Formula  Method  Remark  Result
amorphous GeTeSe (atomic ratio Ge:Te:Se = 30:53:17)  r²SCAN  a learned potential made the glass  ε(0) 19.5
amorphous GeAsSeS (atomic ratio Ge:As:Se:S = 24:23:25:28)  r2SCAN+rVV10  a learned potential made the glass  mass density 3.793 g/cm3; Young's modulus 19.3 GPa; mean coordination number (MCN) 2.69; avg. bond length 2.354 Å; ΔE_f -0.149 eV atom⁻¹